| Compound | Symmetry | Functional | 50th-percentile optical transition energy [eV] |
|---|---|---|---|
| Hg1 S1 Te4 Zn4 | F222 | optPBE-vdW | 3.482 |
| ScIn3Cr2O12 | Amm2 | GW (G0W0 from r2SCAN) | 7.635 |
| pyrochlore Sc2Si2O7 | Fd-3m | HSE06 hybrid DFT | 11.77 |
| Pb4 S3 Se2 Sn4 Te3 | Pm | r2SCAN meta-GGA | 2.134 |